[HSE06] InGaSSe (space group Pmn21), (100) surface, 3.9 Å film: ionisation energy = 6.00 eV
[r2SCAN+rVV10] CaYS2 (space group R-3m), Mg substituting for Ca, 1 in 7: average DOS within approximately ±0.4 eV of the Fermi level = 0.333 states/eV per atom
[PBEsol] TaVCo₁₀Cu₄ (space group Cmmm) (remark: doubtful): magnetization M = 0.58 μB per atom
[r²SCAN] Nb₄Cu₃ (space group Cmmm), Fe_Cu defect, on 1 of 12 sublattice sites: average DOS within approximately ±0.4 eV of the Fermi level = 0.877 states/eV per atom